We ran LDA on Sn₃Ge₇Si₂ (No. 5) and found that its electronic DOS in a window of about ±0.4 eV centered on the Fermi energy is 0.089 states/eV per atom.
When a neutral N vacancy (site 3 of 6) in Hf6ZrCN6 (R3m) (56-atom cell) is calculated with AM05, the electronic DOS in a window of about ±0.4 eV centered on the Fermi energy is 0.295 states/eV per atom.
When zinc lead silicide (Zn₅Pb₃Si₄) (No. 215) is calculated with TM, the electronic DOS in a window of about ±0.4 eV centered on the Fermi energy is 0.355 states/eV per atom.
When aluminum zirconium oxide (Al₂ZrO₅) (No. 63) is calculated with HSE06, the formation energy is -3.23 eV/atom.
We ran r2SCAN+SOC on the (11-20) surface of Ti4InGeC2 (P-6m2) (6.2 Å film) and found that its electronic DOS in a window of about ±0.2 eV centered on the Fermi energy is 0.647 states/eV per atom.
When a thin film exposing the (0001) face of intermetallic Mg₄PdZn₂ (about 7 Å thick, orientation given in the ordered crystal's axes, with indium in place of the outermost magnesium) is calculated with optB88-vdW, the work function Φ is 4.64 eV.
We ran vdW-DF2 on a tin dopant on a germanium site (Sn_Ge) in zinc germanate (Zn₂GeO₄) (No. 141) (1 in every 4 substituted) and found that its ΔE_sub is 0.32 eV.
We ran r2SCAN on ordered BaIrAl₃.₅In₀.₅ (No. 10) and found that its average nearest-neighbor distance around In (CN = 2) is 2.598 Å and its average nearest-neighbor distance around Al (CN = 2) is 2.591 Å.
We ran r2SCAN on a neutral magnesium-site vacancy (V_Mg) (site 2 of 4) in intermetallic Mg₆ZnGa (No. 38) (32-atom host supercell, chemical potentials taken from the elemental phases) and found that its formation energy E_f is 0.52 eV.
When a neutral carbon-site vacancy (V_C) (site 3 of 4) in ordered Ta₀.₅Nb₀.₅C (No. 10) (24-site supercell) is calculated with r2SCAN, the mean outward relaxation of the nearest neighbours around the defect is 0.055 Å and the largest displacement magnitude among host-lattice atoms is 0.072 Å.
When neutral germanium on the silver site (Ge_Ag) in yttrium silver germanide (Y₂AgGe₂) (No. 127) (30-atom host supercell, chemical potentials taken from the elemental phases) is calculated with PBEsol (remark: doubtful), the formation energy E_f is -0.08 eV.
When a ruthenium dopant on a molybdenum site (Ru_Mo) in Ti₄MoC₄N (No. 166) (1 in every 4 substituted) is calculated with PET-OMat-S (machine-learned potential), the ΔE_sub is 1.69 eV.